Computed values

Compound & Space group & System & Theory & Remark & Energy of substitution [eV] \\
\hline
Zn$_2$HgMg$_2$Se$_5$ & I-4m2 & P substitutional on Se (PSe) (next to 4 Mg), sublattice concentration 1/25 & r2SCAN & - & 3.17 \\
Ag$_2$Rb$_2$GeS$_4$ & C2/c & Na substitutional on Ag (NaAg) (site 1 of 2), sublattice concentration 1/8 & optPBE-vdW & doubtful: it includes the strain energy of another functional's geometry & -1.46 \\